DFT results

At the r²SCAN level, the manganese rhodium arsenide Mn3RhAs4 (P2/m) shows a G-modulus of 43.7 GPa, a Young's modulus E of 113 GPa, a Poisson ratio (ν) of 0.29, a mass density of 6.81 g/cm^3, a bulk modulus under hydrostatic loading of 90.1 GPa and a universal anisotropy index A^U of 0.47.
At the r²SCAN level, PdAgZn6 intermetallic (P-6m2) shows a G-modulus of 38.3 GPa, a Young's modulus E of 103 GPa, a Poisson ratio (ν) of 0.35, a mass density of 8.80 g/cm^3, a bulk modulus under hydrostatic loading of 116 GPa and a universal anisotropy index A^U of 0.15.
At the r²SCAN+U level, Fe3Al2Si3O12 (Cc) shows a G-modulus of 96.5 GPa, a Young's modulus E of 245 GPa, a Poisson ratio (ν) of 0.27, a mass density of 4.31 g/cm^3, a bulk modulus under hydrostatic loading of 180 GPa and a universal anisotropy index A^U of 0.00. Experiment gives Fe3Al2Si3O12 (almandine, Ia-3d) a shear modulus of 95.4 GPa, a Young's modulus of 241.8 GPa and a Poisson's ratio of 0.27. Experiment gives Fe3Al2Si3O12 (almandine garnet, Ia-3d) a bulk modulus of 175 GPa (298 K, isothermal, Birch-Murnaghan fit, static compression). Experiment gives Fe3Al2Si3O12 (garnet (almandine), Ia-3d) a density of 4.318 g/cm³.
According to r²SCAN, MnAgAu4Al2 (R-3m) has a G-modulus of 19.0 GPa, a Young's modulus E of 54.3 GPa, a Poisson ratio (ν) of 0.43, a mass density of 12.7 g/cm^3, a bulk modulus under hydrostatic loading of 131 GPa and a universal anisotropy index A^U of 15.
According to r²SCAN, HfPd6Zn5 (Cmmm) has a G-modulus of 55.0 GPa, a Young's modulus E of 148 GPa, a Poisson ratio (ν) of 0.35, a mass density of 10.8 g/cm^3, a bulk modulus under hydrostatic loading of 160 GPa and a universal anisotropy index A^U of 1.0.
According to r²SCAN, CrCoNi6 intermetallic (Amm2) has a G-modulus of 103 GPa, a Young's modulus E of 262 GPa, a Poisson ratio (ν) of 0.28, a mass density of 8.91 g/cm^3, a bulk modulus under hydrostatic loading of 198 GPa and a universal anisotropy index A^U of 1.1.
At the r²SCAN level, CeNiGa (P-62m) shows a G-modulus of 41.8 GPa, a Young's modulus E of 110 GPa, a Poisson ratio (ν) of 0.32, a mass density of 8.29 g/cm^3, a bulk modulus under hydrostatic loading of 97.1 GPa and a universal anisotropy index A^U of 0.75.
According to r²SCAN, AlNi2Pt2Ti2Zn (P-4m2) has a G-modulus of 36.2 GPa, a Young's modulus E of 102 GPa, a Poisson ratio (ν) of 0.41, a mass density of 10.5 g/cm^3, a bulk modulus under hydrostatic loading of 192 GPa and a universal anisotropy index A^U of 11.
At the r²SCAN level, Sc3CoBi intermetallic (P2_1/m) shows a G-modulus of 29.6 GPa, a Young's modulus E of 77.1 GPa, a Poisson ratio (ν) of 0.30, a mass density of 6.15 g/cm^3, a bulk modulus under hydrostatic loading of 64.0 GPa and a universal anisotropy index A^U of 0.93.
According to r²SCAN+U, Mn6NaO24P7 (P2_1/m) has a G-modulus of 39.6 GPa, a Young's modulus E of 104 GPa, a Poisson ratio (ν) of 0.32, a mass density of 3.52 g/cm^3, a bulk modulus under hydrostatic loading of 91.8 GPa and a universal anisotropy index A^U of 0.54.
At the r²SCAN+rVV10 level, the copper scandium telluride CuScTe2 (C2/m) shows a G-modulus of 28.2 GPa, a Young's modulus E of 71.3 GPa, a Poisson ratio (ν) of 0.26, a mass density of 6.04 g/cm^3, a bulk modulus under hydrostatic loading of 49.6 GPa and a universal anisotropy index A^U of 0.37.
According to r²SCAN+rVV10, Al2La6NO (Fm-3m) has a G-modulus of 44.5 GPa, a Young's modulus E of 111 GPa, a Poisson ratio (ν) of 0.24, a mass density of 5.92 g/cm^3, a bulk modulus under hydrostatic loading of 71.4 GPa and a universal anisotropy index A^U of 0.06.